{"formula": "amorphous HfO2 with 6.7 OH per nm²", "case": "HfI4 adsorbed on a full inhibitor layer of acetic acid (bound by AcOH + OH* → C2H3O2* + H2O; 6.7 per nm²), less one molecule per cell,, 1.19 nm² cell", "xc": "r2SCAN+rVV10", "remark": "not checked against measurements; includes a rearrangement of the surface; one patch of a glass that a learned potential made", "molecular adsorption energy (negative if bound) [eV]": -1.61}
{"formula": "bare TiN(100)", "case": "MoO2Cl2 adsorbed on a full inhibitor layer of octylphosphonic acid (bound by OctPO3H2 → PC8H18O3* + ½ H2; 5.0 per nm²), 1.78 nm² cell", "xc": "transition-state theory on r2SCAN+rVV10", "remark": "not checked against measurements; with estimated vibrations", "decadic logarithm of the molecular desorption rate constant in s⁻¹ at 250 °C": 12.2}